Computed values

1. KAsF6 (potassium hexafluoroarsenate(V)) (C2/m), (001) facet, film thickness 8.4 Å: HSE12 electron affinity 2.91 eV
2. In7GaSe8, neutral Se-on-In antisite (site 1 of 3) in a sheet, 32-atom cell: DFT (PBEsol) (remark: doubtful) electron affinity 5.42 eV
3. Cd3 Mg1 S6 Zn2(10-10) surface (P31m), film thickness 17.9 Å: DFT (PBEsol) electron affinity 4.20 eV
4. Ga1 In1 S2 Se1(010) surface (Cm), film thickness 5.7 Å: DFT-LDA electron affinity 4.33 eV
5. BSe (boron monoselenide) (Fmm2), nanosheet, 4L: v2-sregTM electron affinity 3.14 eV
6. N3 Sc1 Y2(11-20) surface (P-3m1), film thickness 8.4 Å: DFT-LDA electron affinity 3.02 eV
7. CsRbTe3 (Cmc21), (110) surface, 13.7 Å film: HSE06 hybrid DFT electron affinity 2.80 eV
8. Ca3 N6 W2(101) surface (I4/mmm), film thickness 3.8 Å: r2SCAN meta-GGA electron affinity 2.28 eV
9. Mo2 Ru1 Te4(100) surface (P-1), film thickness 13.8 Å: r2SCAN meta-GGA electron affinity 4.41 eV
10. CaGaI3 (C2/m), (110) surface, 12.9 Å film: DFT-LDA electron affinity 3.10 eV
11. MgGeN2 (magnesium germanium nitride) (I-42d), (110) facet, film thickness 10.0 Å: r2SCAN meta-GGA electron affinity 3.23 eV
12. cubic aluminium arsenide(110) surface, film thickness 4.0 Å: DFT (PBEsol) electron affinity 3.81 eV; vs lab value: AlAs (zincblende, F-43m): electron affinity 3.5 eV (298 K)
13. Al2 In1 N1 P2(100) surface (Imm2), film thickness 5.6 Å: HSE12s electron affinity 4.26 eV
14. Cd1 In1 Sb1 Se1, (11-20) thin film, ≈9-Å-thick layer with the outermost Sb substituted by P, indices in the ordered crystal's lattice basis: r2SCAN meta-GGA electron affinity 4.16 eV
15. Ga2 S1 Si1(110) surface (I-42d), film thickness 5.9 Å: BEEF-vdW electron affinity 4.93 eV
16. F2 Ni1 S6 (C2/m), nanosheet, 1L: HSE06 hybrid DFT (remark: not the ground state; doubtful: the k-points may have missed a band edge, or a crossing of bands) electron affinity 3.87 eV